PBE run on GaInO3 (R-3), (0001) surface, 18.8 Å film (remark: doubtful: it includes the strain energy of another functional's geometry) finished: surface energy σ = 1.09 J/m^2
PBEsol run on Zn2SSe (11-20) (R3m), 7.8 Å thin film finished: surface energy σ = 0.43 J/m^2
LDA run on AlGa4P5 (11-20) (R3m), 5.7 Å thin film finished: surface energy σ = 1.07 J/m^2
MACE-MPA-0+D3(BJ) (machine-learned potential) run on SnZrS4 (110) (Imma), 7.6 Å thin film finished: surface energy σ = 0.60 J/m^2
vdW-DF-cx run on Ru2Ir (C2/m), (001) surface, 18.7 Å film (remark: doubtful: it includes the strain energy of another functional's geometry) finished: surface energy σ = 3.84 J/m^2
WC run on GeSiN2O (001) (P2_1), 9.6 Å thin film (remark: doubtful: it includes the strain energy of another functional's geometry) finished: surface energy σ = 1.57 J/m^2
MEAM (force field) run on B1 AlN (110), 5.7 Å thin film finished: surface energy σ = 2.68 J/m^2
LDA run on SnMg3 (0001) (P6_3/mmc), 12.8 Å thin film finished: surface energy σ = 0.59 J/m^2